Simulation summary

## NH$_{2}$-terminated α-cristobalite SiO$_{2}$(101) (4.9 NH$_{2}$/nm²), HfCl4 adsorbed, 1.63 nm² cell, gas at 10 Pa
transition-state theory on optB88-vdW//r²SCAN+rVV10 results
remark: not checked against measurements; the slab has a lower form; the surface is metastable, as it has a lower form
log10 of the fractional coverage of physisorbed or chemisorbed intact molecules in equilibrium with the gas at 250 °C, not counting reactions: 0.0

## bare W(110), acetylacetone (enol) adsorbed, 1.13 nm² cell, gas at 10 Pa
transition-state theory on optB88-vdW//r²SCAN+rVV10 results
remark: not checked against measurements
log10 of the fractional coverage of physisorbed or chemisorbed intact molecules in equilibrium with the gas at 250 °C, not counting reactions: 0.0

## amorphous HfO$_{2}$ with 6.7 OH/nm², methoxo(methyl)bis(methylcyclopentadienyl)hafnium adsorbed on a full inhibitor layer of aniline (bound by aniline + OH* → C6H6N* + H2O; 4.2 per nm²), less one molecule per cell,, 1.19 nm² cell, gas at 10 Pa
transition-state theory on optB88-vdW//r²SCAN+rVV10 results
remark: not checked against measurements; one patch of a glass that a learned potential made; with estimated vibrations
log10 of the fractional coverage of physisorbed or chemisorbed intact molecules in equilibrium with the gas at 250 °C, not counting reactions: -4.9

## bare Cu(110), HfCl4 adsorbed, 1.08 nm² cell, gas at 10 Pa
transition-state theory on r²SCAN+rVV10 results
log10 of the fractional coverage of physisorbed or chemisorbed intact molecules in equilibrium with the gas at 250 °C, not counting reactions: 0.0

## a-Si$_{3}$N$_{4}$ with an areal density of 4.3 per nm² for NH$_{2}$ and 4.3 per nm² for NH, H2O adsorbed on a full inhibitor layer of hexafluoroacetylacetone (enol) (bound by Hhfac + NH2* → C5HO2F6* + NH3; 1.7 per nm²), 1.16 nm² cell, gas at 10 Pa
transition-state theory on r²SCAN+rVV10 results
remark: this method missed its lab check on layers' densities and losses; one patch of a glass that a learned potential made; the slab has a lower form
log10 of the fractional coverage of physisorbed or chemisorbed intact molecules in equilibrium with the gas at 250 °C, not counting reactions: -7.9

## amorphous Al2O3 with 7.2 OH per nm², H2 adsorbed on a full inhibitor layer of bis(dimethylamino)dimethylsilane (bound by SiMe2(NMe2)2 + H* → SiC4H12N* + C2H7N; 1.8 per nm²), 1.11 nm² cell, gas at 10 Pa
transition-state theory on ωB97M-V//r²SCAN+rVV10 results
remark: r2SCAN+rVV10 missed its lab check on layers' densities and losses; one patch of a glass that a learned potential made; the slab has a lower form
log10 of the fractional coverage of physisorbed or chemisorbed intact molecules in equilibrium with the gas at 250 °C, not counting reactions: -8.5

## clean Ru(0001), RuO4 adsorbed on a full inhibitor layer of 2,2,6,6-tetramethyl-3,5-heptanedione (enol) (bound by Hthd → C11H19O2* + ½ H2; 1.9 per nm²), less one molecule per cell,, 1.57 nm² cell, gas at 10 Pa
transition-state theory on optB88-vdW//r²SCAN+rVV10 results
remark: not checked against measurements; the adsorbed precursor has a lower state, perhaps behind a barrier; with estimated vibrations
log10 of the fractional coverage of physisorbed or chemisorbed intact molecules in equilibrium with the gas at 250 °C, not counting reactions: 0.0

## clean TiN(100), bis(ethylbenzene)molybdenum adsorbed, 1.16 nm² cell, gas at 10 Pa
transition-state theory on optB88-vdW//r²SCAN+rVV10 results
remark: not checked against measurements; a structure isn't fully relaxed
log10 of the fractional coverage of physisorbed or chemisorbed intact molecules in equilibrium with the gas at 250 °C, not counting reactions: -2.0

## bare Mo(110), HfCl4 adsorbed on a full inhibitor layer of trimethoxy(propyl)silane (bound by Si(nPr)(OMe)3 → SiC5H13O2* + CH2O* + ½ H2; 2.0 per nm²), 1.54 nm² cell, gas at 10 Pa
transition-state theory on rev-vdW-DF2//r²SCAN+rVV10 results
remark: not checked against measurements; it binds more strongly between the inhibitors; with estimated vibrations
log10 of the fractional coverage of physisorbed or chemisorbed intact molecules in equilibrium with the gas at 250 °C, not counting reactions: -9.3